{"compound": "VNbMo2", "space_group": "P2/m", "method": "PBEsol", "lowest zone-centre optic mode frequency (negative when imaginary) [1/cm]": 188.4}
{"compound": "RbVCrO6", "space_group": "Imma", "method": "LDA", "conduction-band effective mass [m0]": 0.50}